Simulation summary

formula, space group, case, functional, remark, defect formation enthalpy ΔHf [eV]
HfSiTe, P4/nmm, "neutral hafnium vacancy, pure-element reservoirs, 24-atom supercell", r²SCAN+rVV10, doubtful: it includes the strain energy of another functional's geometry, 4.59
SnGeTe2, P4/mmm, "neutral Sn vacancy, 32-atom cell, from the pure elements", DFT-PBE, doubtful: it includes the strain energy of another functional's geometry, 0.26
PtCuAl4, R-3m, "neutral aluminum vacancy (10-fold site), pure-element reservoirs, 24-atom supercell", PET-OMat-S (machine-learned potential), -, 2.15
Y2Sc2InN5, Cm, "neutral indium-on-scandium antisite defect (site 1 of 2), pure-element reservoirs, 30-atom supercell", PET-MAD-S 1.6 (machine-learned potential), -, 4.29
In3Al2As5, Cm, "neutral native aluminum interstitial, pure-element reservoirs, 30-atom supercell", DFT-PBE, -, 2.75
CsRbTeBr6, F-43m, "neutral rubidium vacancy, pure-element reservoirs, 36-atom supercell", SevenNet-l3i5+D3(BJ) (machine-learned potential), -, 3.90
LiF, I4/mmm, "neutral fluorine vacancy, F-rich chemical potentials, 32 atoms per supercell, biaxial ε∥ = +0.5% in (001)", WC, doubtful: it includes the strain energy of another functional's geometry, 6.88
Hg2SSe, P-4m2, "neutral selenium-on-sulfur antisite defect, pure-element reservoirs, 32-atom supercell", PET-OMAD-S (machine-learned potential), -, -0.03